First-principles data

Task: estimate the DFT-r2SCAN result for a neutral Zr-on-Bi antisite defect in HfZrBi [I4mm] (27-atom cell).
Answer: DOS near E_F (about ±0.4 eV) 0.777 states/eV per atom

Q: What does DFT-HSE06 give for La2Au4GaGe3 [P-4m2]?
A: The DOS near E_F (about ±0.4 eV) is 0.290 states/eV per atom.

Q: What does mTASK give for La4SbN2 [Cmcm] (remark: doubtful: a missing or small moment may come from starting with too little spin, or none)?
A: The DOS near E_F (about ±0.4 eV) is 0.456 states/eV per atom.

Task: estimate the DFT-HSE06 result for Y substituting for Ba in BaCuSi [P213] (1 in 8).
Answer: DOS near E_F (about ±0.4 eV) 0.415 states/eV per atom

Task: estimate the DFT-r2SCAN result for Sn at the As position in Sc5As4S [I4/m] (1 in 16).
Answer: DOS near E_F (about ±0.4 eV) 0.204 states/eV per atom

Q: What does optPBE-vdW give for Fe2CoNi [Cm]?
A: The DOS near E_F (about ±0.4 eV) is 1.257 states/eV per atom, the spin polarisation near the Fermi level is -45.67 % and the maximum spin magnetic moment on a single atom is 2.474 μB.

Q: What does DFT-PBEsol give for Ni3Fe2Cu3 [Cmmm]?
A: The DOS near E_F (about ±0.4 eV) is 0.997 states/eV per atom, the spin polarisation near the Fermi level is -68.05 %, the arithmetic mean of the Voigt and Reuss shear moduli is 70.97 GPa, the E_VRH is 189.8 GPa, the ω_max(Γ) of the simulation cell is 284.5 cm-1 and the maximum spin magnetic moment on a single atom is 2.812 μB.

Task: estimate the DFT-HSE06 result for Ta10Ge5Si [F222].
Answer: DOS near E_F (about ±0.4 eV) 0.304 states/eV per atom